compound	space group	theory	remark	hole mass (harmonic mean over directions) [m_e]
CsHgTlCl6	P312	AM05	doubtful	4.902
CsZnAlP2	C2/m	DFT-r2SCAN	doubtful	0.912